Computed values

| compound | system | method | remark | quadrupole coupling C_Q of ²H [MHz] | field-gradient asymmetry η |
|---|---|---|---|---|---|
| amorphous InGaZnO4 (cooled at 3 K/ps) | H atom (of a hydroxyl; nearest O at 0.993 and 1.67 Å; its O has Ga at 1.86 Å (which has 4 O), Zn at 1.95 Å (2 O)) at interstitial H (charge -1; as a hydroxyl; nearest metals Ga at 2.4 Å, Zn at 2.5 Å, Ga at 2.5 Å, Zn at 2.7 Å and Zn at 2.8 Å) | DFT (r2SCAN) | such values missed their lab check, which had only other elements; a learned potential made the glass; it may ionize in a larger cell; metals trap two of the electrons, and in HSE06 such forms are almost never as stable as charge +1; includes a lasting rearrangement of the glass | 0.206 | 0.08 |